Q: What does SCAN+rVV10 give for SnSTe [I41md]?
A: The D(E) averaged from about 0.4 eV below to about 0.4 eV above EF is 0.339 states/eV per atom.

Q: What does DFT-PBEsol give for the (100) surface of Pb4Se3Te [Imm2] (15.5 Å film)?
A: The IP is 4.4 eV.

Task: estimate the DFT-PBEsol result for WNbTa6C4N4 [Fmm2, No. 42].
Answer: volume 11 A^3/atom

Q: What does PET-OMat-S (machine-learned potential) give for neutral Nb on the Mo site (next to 6 Se) in a sheet of Mo4NbSSe9 (30-atom supercell, elemental reference states)?
A: The defect formation enthalpy ΔHf is -0.4 eV.

Q: What does DFT-r2SCAN give for a (110)-oriented surface of ordered MgS0.5Te0.5 [I-42d, No. 122] (8.6-Å-thick slab)?
A: The theoretical smallest valence-to-conduction band gap at the same k-point is 3.258 eV.

Q: What does MACE-MPA-0+D3(BJ) (machine-learned potential) give for a substitutional I impurity at the Se site in Zn2HgMgSe4 [I-42m, No. 121] (1 in every 16 substituted)?
A: The substitution energy E_sub is 0.3 eV.

Q: What does r2SCAN+SOC give for Sr substituting for La in MgLaRhGe2 [I-4m2] (1 in 5)?
A: The D(E) averaged from about 0.4 eV below to about 0.4 eV above EF is 0.509 states/eV per atom.

Task: estimate the SG4 result for the (010) surface of Cs4PtO4 [C2/m] (9.9 Å film).
Answer: theoretical band gap 0.0 eV

Task: estimate the DFT-PBEsol result for a (10-10) slab of CoFe3Ta2 (slab thickness of about 12 Å, surface indexed in the ordered cell).
Answer: net magnetic moment μ 0.6 μB/atom

Task: estimate the DFT-r2SCAN result for neutral Sb on the In site (site 6 of 6) in In6P2AsSb3 [Pm, No. 6] (24-atom simulation cell).
Answer: theoretical energy separation between the highest filled and lowest empty states 0.000 eV

Q: What does MS0 give for FeCa6N5 [P63/mcm, No. 193]?
A: The spin polarization near the Fermi level is 99.24 % and the largest local spin magnetic moment μ_spin is 2.333 μB.

Task: estimate the DFT-r2SCAN result for a substitutional I impurity at the Se site (site 2 of 3) in β-gallium(III) selenide (1 in every 30 substituted) (remark: doubtful).
Answer: substitution energy E_sub 1.9 eV

Q: What does v2-sregTM give for RhRuMnGe [F-43m, No. 216]?
A: The D(E) averaged from about 0.4 eV below to about 0.4 eV above EF is 0.525 states/eV per atom, the spin polarization near the Fermi level is 90.72 % and the largest local spin magnetic moment μ_spin is 3.380 μB.

Task: estimate the r2SCAN+SOC result for the (110) surface of GaGe2Bi [I-42d] (4.2 Å film).
Answer: E_surf 0.7 J m-2

Task: estimate the HISS result for a neutral vacant Pt site (10-fold site) in BiInPt5 [P4/mmm, No. 123] (28-atom simulation cell).
Answer: D(E) averaged from about 0.4 eV below to about 0.4 eV above EF 0.230 states/eV per atom

Q: What does DFT-r2SCAN give for a (001)-oriented surface of Ni6Pt2Fe [C2/m, No. 12] (21.6-Å-thick slab)?
A: The E_surf is 2.3 J m-2.